Simulation summary

Compound, Case, Theory, Remark, Result
glassy In2O3, "In atom (bonded to 6 O; 3.96 Å from the defect) at interstitial H (charge +1; as a hydroxyl; nearest metals In at 2.6 Å, In at 2.7 Å, In at 3.1 Å, In at 3.3 Å and In at 3.4 Å)", DFT (r2SCAN), "such values missed their lab check, which had only other elements; a learned potential made the glass; includes a lasting rearrangement of the glass", quadrupole coupling C_Q of ¹¹⁵In -183 MHz; field-gradient asymmetry η 0.77
amorphous In-Ga oxide (In:Ga = 1:1), "In atom (bonded to 4 O and 1 H; to 5 O without the defect; 1.91 Å from the defect) at an O vacancy holding one H (charge -1; as H on metal; the missing O was bonded to 1 In and 3 Ga; nearest metals In at 1.5 Å, Ga at 1.7 Å, Ga at 2.1 Å, Ga at 2.7 Å and Ga at 3.0 Å)", HSE06 on r2SCAN geometries, "such values missed their lab check, which had only other elements; a learned potential made the glass; metals trap two of the electrons, and in HSE06 such forms are almost never as stable as charge +1; includes a lasting rearrangement of the glass", quadrupole coupling C_Q of ¹¹⁵In 285 MHz
amorphous In-Zn mixed oxide with a molar In-to-Zn ratio of 1:2, "In atom (neighbours O at 2.05, 2.13, 2.14, 2.17 and 2.26 Å; nearest metal Zn at 3.18 Å; 2.47 Å from the defect) at interstitial H (charge +1; as a hydroxyl; nearest metals In at 2.5 Å, In at 2.5 Å, In at 2.6 Å, In at 2.7 Å and In at 3.5 Å)", LAK on r2SCAN geometries, "such values missed their lab check, which had only other elements; a learned potential made the glass; includes a lasting rearrangement of the glass", quadrupole coupling C_Q of ¹¹⁵In 119 MHz; field-gradient asymmetry η 0.77
amorphous In-Zn mixed oxide with a molar In-to-Zn ratio of 5:1, "In atom (bonded to 6 O at 2.13 to 2.41 Å), melt-quench model no. 5, without defects", DFT (r2SCAN), "such values missed their lab check, which had only other elements; a learned potential made the glass", quadrupole coupling C_Q of ¹¹⁵In -176 MHz; field-gradient asymmetry η 0.64
amorphous In-Zn oxide (In:Zn = 1:3), "In atom (with a share of the trapped electrons; neighbours O at 2.09, 2.17 and 2.23 Å; nearest metal Zn at 2.62 Å; 2.74 Å from the defect) at interstitial H (charge -1; as a hydroxyl; nearest metals Zn at 2.3 Å, Zn at 2.5 Å, Zn at 2.7 Å, In at 2.7 Å and In at 2.7 Å)", HSE06 on r2SCAN geometries, "such values missed their lab check, which had only other elements; a learned potential made the glass; it may ionize in a larger cell; metals trap two of the electrons, and in HSE06 such forms are almost never as stable as charge +1", quadrupole coupling C_Q of ¹¹⁵In -285 MHz; field-gradient asymmetry η 0.71
amorphous In-Ga oxide (In:Ga = 3:1), "In atom (bonded to 6 O at 2.07 to 2.35 Å), defect-free, quenched sample 5", HSE06 on r2SCAN geometries, "such values missed their lab check, which had only other elements; a learned potential made the glass", quadrupole coupling C_Q of ¹¹⁵In -218 MHz
amorphous In-Ga-Zn oxide (In:Ga:Zn = 4:1:1), "In atom (bonded to 6 O; 3.63 Å from the defect) at an O vacancy holding two H (charge 0; as two H on metals; the missing O was bonded to 4 In; nearest metals In at 2.1 Å, In at 2.2 Å, In at 2.3 Å, In at 2.4 Å and Ga at 3.2 Å)", DFT (r2SCAN), "such values missed their lab check, which had only other elements; a learned potential made the glass; the sign means little, as η is near 1", quadrupole coupling C_Q of ¹¹⁵In 150 MHz; field-gradient asymmetry η 0.95
amorphous In-Zn mixed oxide with a molar In-to-Zn ratio of 2:1, "In atom (bonded to 5 O; 3.92 Å from the defect) at an O vacancy holding one H (charge +1; as H on metal; the missing O was bonded to 2 In and 2 Zn; nearest metals Zn at 2.2 Å, Zn at 2.3 Å, In at 2.3 Å, In at 2.6 Å and In at 3.0 Å)", LAK on r2SCAN geometries, "such values missed their lab check, which had only other elements; a learned potential made the glass", quadrupole coupling C_Q of ¹¹⁵In -259 MHz
"amorphous multicomponent oxide with In, Ga and Zn cations in a mole ratio of 5:1:6", "In atom (bonded to 6 O; 3.16 Å from the defect) at interstitial H (charge +1; as a hydroxyl; nearest metals In at 2.4 Å, Zn at 2.5 Å, In at 2.6 Å, In at 2.7 Å and In at 3.0 Å)", LAK on r2SCAN geometries, "such values missed their lab check, which had only other elements; a learned potential made the glass; the sign means little, as η is near 1", quadrupole coupling C_Q of ¹¹⁵In -127 MHz
amorphous In-Ga-Zn oxide (In:Ga:Zn = 2:3:1), "In atom (bonded to 5 O; 2.68 Å from the defect) at interstitial H (charge -1; as a hydroxyl; nearest metals Zn at 2.4 Å, Ga at 2.6 Å, In at 2.7 Å, In at 2.8 Å and Ga at 3.0 Å)", DFT (r2SCAN), "such values missed their lab check, which had only other elements; a learned potential made the glass; it may ionize in a larger cell; metals trap two of the electrons, and in HSE06 such forms are almost never as stable as charge +1", quadrupole coupling C_Q of ¹¹⁵In -186 MHz; field-gradient asymmetry η 0.40
amorphous In-Ga mixed oxide with a molar In-to-Ga ratio of 1:2, "In atom (bonded to 5 O; 3.58 Å from the defect) at an O vacancy (charge 0; the missing O was bonded to 2 Ga; nearest metals Ga at 1.6 Å, Ga at 1.7 Å, Ga at 2.6 Å, In at 3.3 Å and In at 3.5 Å)", LAK on r2SCAN geometries, "such values missed their lab check, which had only other elements; a learned potential made the glass", quadrupole coupling C_Q of ¹¹⁵In -195 MHz
amorphous In-Ga mixed oxide with a molar In-to-Ga ratio of 2:1, "In atom (bonded to 4 O at 2.03 to 2.13 Å), melt-quench model no. 7, without defects", DFT (r2SCAN), "such values missed their lab check, which had only other elements; a learned potential made the glass", quadrupole coupling C_Q of ¹¹⁵In -165 MHz; field-gradient asymmetry η 0.58